First-principles data

LDA run on Hf8Si (#139) finished: calculated band gap = 0.00 eV
LDA run on K2TeCl4I2 (#139) finished: calculated band gap = 1.62 eV
HSEsol run on ordered FrBr0.8I0.2 (#71) finished: calculated band gap = 4.35 eV
BEEF-vdW run on TaLaGe(100) surface (#129), 8.1 Å thin film finished: calculated band gap = 0.00 eV
HISS+SOC run on ordered Mg2Si0.25Sn0.75, (111)-cut slab, thickness of about 12 Å, with substitution of the outermost Mg by Zn finished: calculated band gap = 0.23 eV
HSE06 run on CaTaGe (P4/nmm) finished: calculated band gap = 0.00 eV
r2SCAN+rVV10 run on AlPtW3Nb3 (#146) finished: calculated band gap = 0.00 eV
HSE06 run on TaYO4(110) surface (#109), 7.3 Å thin film finished: calculated band gap = 5.24 eV [expt.: bulk TaYO4 (phase not stated): optical gap = 5.0 eV (luminescence excitation spectrum)]